Compound & Symmetry & System & Theory & Surface energy [J/m2] \\
\hline
hexagonal close-packed elemental ruthenium (10$\bar{1}$0) surface & - & d$_{slab}$ = 9.4 Å & PET-OMat-S (machine-learned potential) & 2.8 \\
TiS & P-6m2 & (11-20) surface, 11.4 Å film & SevenNet-l3i5 (machine-learned potential) & 1.3 \\